First-principles data

At the HSE level, Hf<sub>0.5</sub>Zr<sub>0.5</sub>O<sub>2</sub>:La,Ta (12.5 and 12.5 cat%, respectively) in the monoclinic P21/c phase (0 GPa, Hf<sub>12</sub>Zr<sub>12</sub>La<sub>4</sub>Ta<sub>4</sub>O<sub>64</sub> quasirandom supercell, single configuration) (remark: not checked against measurements) shows a shortest edge of the pseudocubic cell of 5.199 Å, a middle edge of the pseudocubic cell of 5.229 Å and a longest edge of the pseudocubic cell of 5.399 Å.
At the HSE06-D3(BJ)//r²SCAN+rVV10 level, the etch step (*Si)3Si(NH2) + HCl(g) → (*Si)2SiCl(NH2) + *SiH (HCl breaking the Si-Si back bond) on Si(111):H (1 H per top Si) (lateral cell size: 1.15 nm²) (remark: its k-points omit Γ, so the gap may be too wide) shows a calculated gap of the thin slab with its surface states (before the step) of 1.85 eV, a highest occupied level of the slab (before the step, relative to vacuum) of -5.05 eV, a lowest unoccupied level of the slab (before the step, relative to vacuum) of -3.20 eV, a calculated gap of the thin slab with its surface states (at the transition state) of 1.88 eV and a calculated gap of the thin slab with its surface states (with the products adsorbed) of 1.90 eV.
At the ωB97M-V//ωB97X-D3(BJ) level, dissociative electron attachment to gas-phase WBr3 yielding WBr2⁻ + Br (remark: not checked against measurements; a ground state's spin is unsure) shows a thermochemical threshold energy at 0 K of 1.72 eV.
According to DFT-LDA, Hf<sub>0.5</sub>Zr<sub>0.5</sub>O<sub>2</sub> (polar orthorhombic Pca2₁) doped with Mg on 3.12% of the cation sublattice and charge-balanced by vacancies on 1.56% of O sites ((001)-oriented film, ε = 0% (biaxial), one Zr<sub>16</sub>Hf<sub>15</sub>MgO<sub>63</sub> special quasirandom structure, monodomain, x1 along the long cell axis, x3 along P referenced to fluorite) (remark: not checked against measurements) has a piezoelectric constant e33 of -1.44 C/m², a piezoelectric constant e31 of -0.99 C/m², a piezoelectric constant e32 of -1.46 C/m², a piezoelectric constant e15 of -0.15 C/m² and a piezoelectric constant e24 of 0.74 C/m².